DFT results

Formula; Symmetry; Functional; Remark; Energy of mixing from CaMgP2Se6 and CaMgP2Te6 in the R3 structure [meV/atom]
CaMgP2Te5Se; P1; PBE0; doubtful: it includes the strain energy of another functional's geometry; 4.728